DFT results

Crystal; Space group; Functional; Result; experiment
LT-Mg2NiH4; -; r2SCAN meta-GGA; computed least direct gap 2.02 eV; band gap 1.68 eV (low-temperature monoclinic, powder, resistivity and reflection)
Sr6N3ICl2; P-3m1; a fit to the RPA's screening (on r2SCAN's bands); inverse range of the screening 1.26 Å⁻¹; -
CdZn(OH)4; P2_1; r2SCAN+D4; computed band gap 2.53 eV; -
Os2SiO4(PO4)2; C2/c; r2SCAN meta-GGA; energy of formation -1.86 eV/atom; -
potassium mercury selenide (K2HgSe2); C2/m; r2SCAN+rVV10; "density 4.11 g/cm³; cohesive energy 2.57 eV/atom"; -
bismuth iron oxide (BiFeO3); Pcca; r2SCAN+rVV10; energy of formation -1.53 eV/atom; -
HgCH4; P21/m; r2SCAN+D4; computed band gap 2.59 eV; -
Ba-Mg-Ga compound BaMgGa3; I-4m2; r2SCAN+rVV10; energy of formation -0.46 eV/atom; -
barium selenide (BaSe3); P-42_1m; DFT (PBE); energy of formation -1.06 eV/atom; -
KTaBr3Cl3; R3m; HSEsol; net moment 0.00 μB/atom; -
La2GeI2; P-4m2; r2SCAN+rVV10; "density 5.76 g/cm³; energy above competing phases 348 meV/atom; cohesive energy 4.23 eV/atom; states at Fermi level 0.44 per eV per atom"; -
K-In-Sn compound KInSn2; P2_12_12_1; HSE06 hybrid DFT; computed least direct gap 0.83 eV; -